formula & space group & system & method & result \\
\hline
Sc$_2$Zr$_2$O$_7$ & C2/m, monoclinic & (010) facet, film thickness 8.9 Å & HLE17 & electron affinity χ 4.38 eV \\
ordered Cs$_{0.5}$K$_{0.5}$NaSe$_{0.5}$Te$_{0.5}$ & P4mm, tetragonal & - & DFT-PBEsol & G$_H$ 9.33 GPa; E$_{VRH}$ 23.96 GPa; elastic stiffness c11 35.31 GPa; elastic stiffness c12 7.30 GPa; elastic stiffness c13 13.82 GPa; elastic stiffness c33 26.11 GPa \\